First-principles data

bare Mo(110) surface, reaction MoCl5 → MoCl4* + Cl* at a full inhibitor layer of pentanenitrile (bound by BuCN → C5H8N* + ½ H2; 2.6 per nm²), 1.54 nm² cell by optB88-vdW//r2SCAN+rVV10 (remark: not checked against measurements; other bonds change too) -> final-state energy with products adsorbed, relative to reactants at infinite separation -2.01 eV
decomposition step of surface-bound cyclic C(CH₂CH₃)CH₂CH₂CH₂CH₂CH₂ to cyclic C(CH₂CH₃)CH₂CH₂CH₂CH₂CH plus adsorbed H on Ru(101̄1) by rev-vdW-DF2 (remark: not checked against measurements) -> energy change of the surface reaction, each species adsorbed on its own -0.70 eV